{"formula": "h-BN", "sg": "P63/mmc", "case": "interstitial H, net spin 0 μB at charge +1 and 1 μB at charge 0", "xc": "HISS + one-dimensional multiphonon theory with HSE06 coupling", "remark": "one charge is never the lowest (negative U); the carrier changes its orbital on the way; such values missed their lab check badly, and real capture can be far faster", "direct multiphonon capture cross-section at 300 K (hole capture at charge 0) [cm²]": 3.5e-18}
{"formula": "α-Al2O3", "case": "Ni_i, spin state with total moment 1 μB for defect charge -1 and 0 μB for defect charge -2", "xc": "HISS + one-dimensional multiphonon theory with HSE06 coupling", "remark": "one charge is never the lowest (negative U); one vibration describes it poorly; such values missed their lab check badly, and real capture can be far faster", "direct multiphonon capture cross-section at 300 K (electron capture at charge -1) [cm²]": 6.9e-16}
{"formula": "wurtzite AlN", "sg": "P63mc", "case": "B on Al's site next to interstitial H, net spin 1 μB at charge 0 and 0 μB at charge -1, in a metastable form at charge 0", "xc": "r2SCAN + one-dimensional multiphonon theory with HSE06 coupling", "remark": "one charge is never the lowest (negative U); other routes probably dominate; such values missed their lab check badly, and real capture can be far faster", "direct multiphonon capture cross-section at 300 K (hole capture at charge -1) [cm²]": 2.8e-15}
{"formula": "4H-SiC", "case": "Si_C-H_i, at the k site of the C sublattice, magnetization 0 μB (charge state +1) and 1 μB (charge state 0), metastable geometry in charge state 0", "xc": "HSE06 + one-dimensional multiphonon theory", "remark": "one charge is never the lowest (negative U); from an extrapolated curve; such values missed their lab check badly, and real capture can be far faster", "direct multiphonon capture cross-section at 300 K (electron capture at charge +1) [cm²]": 2.2e-14, "direct multiphonon capture cross-section at 150 K (electron capture at charge +1) [cm²]": 4.3e-14, "direct multiphonon capture cross-section at 450 K (electron capture at charge +1) [cm²]": 1.6e-14, "direct multiphonon capture coefficient at 300 K (electron capture at charge +1) [cm³/s]": 4.4e-07, "activation energy of the capture cross-section near 300 K (electron capture at charge +1) [eV]": -0.02}
{"formula": "rutile SnO2", "case": "S_O, spin state with total moment 1 μB for defect charge +1 and 0 μB for defect charge 0", "xc": "HSE06 + one-dimensional multiphonon theory", "remark": "one charge is never the lowest (negative U); such values missed their lab check badly, and real capture can be far faster", "direct multiphonon capture cross-section at 300 K (hole capture at charge 0) [cm²]": 2e-14, "direct multiphonon capture cross-section at 150 K (hole capture at charge 0) [cm²]": 2.4e-14, "direct multiphonon capture cross-section at 450 K (hole capture at charge 0) [cm²]": 1.7e-14, "direct multiphonon capture coefficient at 300 K (hole capture at charge 0) [cm³/s]": 1.9e-07, "activation energy of the capture cross-section near 300 K (hole capture at charge 0) [eV]": -0.01}
{"formula": "3C-GaP", "case": "Os_Ga, spin state with total moment 2 μB for defect charge -1 and 3 μB for defect charge -2", "xc": "HISS + one-dimensional multiphonon theory with HSE06 coupling", "remark": "the spin is unsure; such values missed their lab check badly, and real capture can be far faster", "direct multiphonon capture cross-section at 300 K (electron capture at charge -1) [cm²]": 2.7e-17}
{"formula": "cubic GaAs", "case": "Be_Ga-V_Ga, spin state with total moment 2 μB for defect charge -2 and 1 μB for defect charge -3", "xc": "HISS + one-dimensional multiphonon theory with HSE06 coupling", "remark": "the pair isn't bound at some charges; from an extrapolated curve; other routes probably dominate; such values missed their lab check badly, and real capture can be far faster", "direct multiphonon capture cross-section at 300 K (electron capture at charge -2) [cm²]": 7.8e-20}
{"formula": "baddeleyite (ZrO2)", "case": "Se_O, O site with Zr coordination number 3 and average bond distance 2.09 Å, supercell moment 0 μB for charge +4, 1 μB for charge +3, metastable atomic arrangement for charge +4", "xc": "HSE06 + one-dimensional multiphonon theory", "remark": "it has rearranged away from the named sites; one charge is never the lowest (negative U); other routes probably dominate; depends on where the coupling is taken; such values missed their lab check badly, and real capture can be far faster", "direct multiphonon capture cross-section at 300 K (electron capture at charge +4) [cm²]": 1.2e-19, "direct multiphonon capture cross-section at 150 K (electron capture at charge +4) [cm²]": 9.2e-20, "direct multiphonon capture cross-section at 450 K (electron capture at charge +4) [cm²]": 3.1e-19, "direct multiphonon capture coefficient at 300 K (electron capture at charge +4) [cm³/s]": 7.8e-13, "activation energy of the capture cross-section near 300 K (electron capture at charge +4) [eV]": 0.04}
{"formula": "B4 ZnO", "case": "In_Zn-V_O, spin state with total moment 1 μB for defect charge +2 and 0 μB for defect charge +1", "xc": "HISS + one-dimensional multiphonon theory with HSE06 coupling", "remark": "one charge is never the lowest (negative U); the pair isn't bound at some charges; such values missed their lab check badly, and real capture can be far faster", "direct multiphonon capture cross-section at 300 K (hole capture at charge +1) [cm²]": 9.4e-19}
{"formula": "baddeleyite-type HfO2", "case": "C_O-Si_Hf, 4-fold Hf-coordinated O site, mean distance 2.20 Å, total magnetic moment 1 μB for q = -1 and 0 μB for q = -2", "xc": "DD-r2SCAN + one-dimensional multiphonon theory with HSE06 coupling", "remark": "one charge is never the lowest (negative U); such values missed their lab check badly, and real capture can be far faster", "direct multiphonon capture cross-section at 300 K (electron capture at charge -1) [cm²]": 3e-22}
{"formula": "c-In2O3", "case": "Os_In, 6-fold O-coordinated In site, mean distance 2.18 Å, total magnetic moment 3 μB for q = +2 and 2 μB for q = +1", "xc": "HISS + one-dimensional multiphonon theory with HSE06 coupling", "remark": "near or past the s-wave limit, so it only shows fast capture; depends on where the coupling is taken; such values missed their lab check badly, and real capture can be far faster", "direct multiphonon capture cross-section at 300 K (electron capture at charge +2) [cm²]": 1.9e-13}
{"formula": "HfZrO4", "sg": "Pc, monoclinic", "case": "N_i, net magnetization 1 μB (q = +4), 0 μB (q = +3), metastable geometry for q = +3", "xc": "DD-r2SCAN + one-dimensional multiphonon theory with HSE06 coupling", "remark": "one charge is never the lowest (negative U); an unsure charge correction; the host also self-traps holes; from an extrapolated curve; the repulsion is overstated; such values missed their lab check badly, and real capture can be far faster", "direct multiphonon capture cross-section at 300 K (hole capture at charge +3) [cm²]": 4.1e-22}